DFT results

HISS gives ordered Sn₀.₅Ge₀.₅O₂ (P2₁/c, monoclinic) a highest phonon frequency at q = 0 for the cell used in the calculation of 770.5 cm-1 and a formation energy referenced to the Pa3̄ phases of SnO₂ and GeO₂ of -0.249 meV/atom.
DFT-LDA predicts that PbLa₂SnO₆ (R3, rhombohedral) has a mh* (harmonic average over directions) of 2.151 m_e, a VRH shear modulus G of 36.89 GPa, a polycrystalline Young's modulus (Hill) of 98.33 GPa, a C11 of 214.7 GPa and a C12 of 129.8 GPa.
r2SCAN+D3(BJ) gives HfTaSeTe₃ (P1, triclinic) a D(E) averaged from about 0.4 eV below to about 0.4 eV above EF of 0.468 states/eV per atom and a highest phonon frequency at q = 0 for the cell used in the calculation of 215.4 cm-1.
DFT (PBEsol) gives Ti₃Ge (Pm3̄m, cubic) a B0 of 135 GPa.